Relaxed structures from a DFT study of the reaction MoO2Cl2* → MoO2Cl* + Cl* on Si-terminated Mo3Si(110) precovered with 14.8 H per nm²

They can include metastable forms and reference structures, such as a clean host or a free molecule. Learned potentials proposed many of the starting structures, and made any amorphous part.

A slab (H20Mo48Si24), relaxed in rev-vdW-DF2 with the first 32 atoms held:
92
Lattice="11.9807 0 0 -3.9936 11.2955 0 0 0 22.5" pbc="T T F"
Si 5.99 0 6
Si 9.984 1.412 6
Si 1.997 2.824 6
Si 5.99 4.236 6
Si -1.997 5.648 6
Si 1.997 7.06 6
Si 5.99 8.472 6
Si -1.997 9.884 6
Mo 0.499 0.706 6.865
Mo 3.494 0.706 6.865
Mo -0.499 3.53 6.865
Mo 8.486 3.53 6.865
Mo 4.493 6.354 6.865
Mo 7.488 6.354 6.865
Mo 0.499 9.178 6.865
Mo 3.494 9.178 6.865
Mo 7.987 0.706 7.729
Mo 5.99 2.118 7.729
Mo 3.994 3.53 7.729
Mo 1.997 4.942 7.729
Mo 0 6.354 7.729
Mo -1.997 7.766 7.729
Mo 7.987 9.178 7.729
Mo 5.99 10.589 7.729
Mo 1.498 2.118 8.594
Mo 10.483 2.118 8.594
Mo 6.489 4.942 8.594
Mo 9.485 4.942 8.594
Mo 2.496 7.766 8.594
Mo 5.491 7.766 8.594
Mo -1.498 10.589 8.594
Mo 1.498 10.589 8.594
Si 3.983 1.399 9.41
Si 0 4.232 9.404
Si 3.978 5.626 9.421
Si 7.99 7.077 9.411
Si -0.022 8.475 9.44
Si 4.003 9.884 9.403
Si 0.001 0.009 9.456
Si 7.997 2.823 9.46
Mo 9.434 0.62 10.307
Mo 6.501 0.817 10.305
Mo 5.453 3.457 10.306
Mo 1.442 6.317 10.296
Mo -1.472 6.415 10.326
Mo 6.573 9.229 10.303
Mo 2.535 3.579 10.378
Mo -2.536 9.155 10.377
Mo 0.025 2.114 11.134
Mo 9.993 3.553 11.144
Mo 7.982 4.952 11.111
Mo 3.985 7.735 11.138
Mo 2.034 9.168 11.062
Mo 2.004 0.677 11.157
Mo 5.959 6.349 11.163
Mo 0.051 10.557 11.17
Mo 4.338 10.394 11.978
Mo 4.38 1.926 12.108
Mo 0.409 4.802 12.061
Mo 8.361 7.654 12.135
Mo 3.565 5.037 12.21
Mo -0.361 7.829 12.205
Mo 7.559 2.252 12.265
Mo 7.464 10.713 12.387
H 0.669 0.948 12.536
H 8.665 3.839 12.52
H 3.215 0.45 12.585
Si 9.816 1.319 12.614
H -0.661 3.256 12.561
H 7.399 6.053 12.551
Si 6.099 0.074 12.71
Si 5.822 4.105 12.698
Si 2.003 6.939 12.682
Si 5.995 8.554 12.682
H -0.062 9.52 12.801
Si -1.815 5.841 12.914
Si -2.148 9.755 12.917
Si 2.136 3.039 12.966
H 0.842 7.681 13.628
H 10.797 0.56 13.719
H 8.625 1.816 13.74
H 6.829 3.196 13.712
H 4.312 2.054 13.829
H 3.133 4.447 13.815
H 0.427 4.829 13.791
H -0.918 7.47 13.811
H 6.823 9.879 13.775
H -3.572 10.546 13.81
H 8.536 7.734 13.857
H 1.754 2.491 14.301
H 9.748 5.359 14.265
H -1.612 10.125 14.261
